DFT results

[r2SCAN+rVV10] FeGeO2 (P4/nmm, no. 129), at the lattice parameters of SnGeO2: net spin moment = 1.00 μ_B/atom
[DFT-PBEsol] MgFePd6 (P4/mmm), +1% biaxial strain in the (001) plane: average DOS within approximately ±0.2 eV of the Fermi level = 0.897 states/eV per atom, spin polarization ratio near the Fermi energy = -7.63 %, max. atomic spin moment ms = 3.187 Bohr magnetons, E_MAE (easy axis > 0) = -0.013 meV per atom, MAE density (easy axis if positive) = -0.140 MJ/m³, local orbital moment on the most magnetic species = 0.058 Bohr magnetons
[DFT (LDA)] KNbO3 (Pm-3m), +1% uniaxial strain along [001], other dimensions held: calculated bandgap energy = 1.52 eV
[DFT (LDA)] MgIn2Se4 (I-4, no. 82): formation energy = -0.71 eV atom⁻¹
[DFT-PBEsol] LuMg2La (Fm-3m, no. 225): average DOS within approximately ±0.2 eV of the Fermi level = 1.030 states/eV per atom, avg. Fermi velocity vF = 3.213 10⁵ m/s
[SevenNet-0+D3(BJ) (machine-learned potential)] GeZrF6 (Cmme, no. 67): volume per atom = 13.6 Å3/atom
[DFT-r2SCAN] Mo2IrO6 (P-3m1, no. 164) (remark: not the ground state): elastic stiffness coefficient c13 = 197.8 GPa, elastic stiffness coefficient c33 = 488.6 GPa, elastic stiffness coefficient c44 = 155.9 GPa, max. atomic spin moment ms = 1.411 Bohr magnetons, Poisson's ratio (Hill) = 0.359, vL (polycrystal) = 6.855 km s⁻¹
[DFT-r2SCAN] CoSnTe (P21/c, no. 14), at the lattice parameters of RhSnTe: nearest-neighbor distance averaged over all atoms = 2.609 Å, average of the 6 shortest interatomic distances from the Co site = 2.639 Å
[DFT-HSE06] TaP (I41md, no. 109), uniaxial strain ε = +1.6% along [110]: volume per atom = 15.7 Å3/atom
[DFT-HSE06] MgZr2Pt4Zn (R-3m, no. 166), R-3m-ordered, unlike-pair fraction 100%: calculated bandgap energy = 0.00 eV
[DD-r2SCANH] C6H4Br2O2Se (Pc): calculated bandgap energy = 5.33 eV
[r2SCAN+D3(BJ)] Ti3STe5 (P3m1, no. 156), at the lattice parameters of Hf3STe5: average DOS within approximately ±0.2 eV of the Fermi level = 0.435 states/eV per atom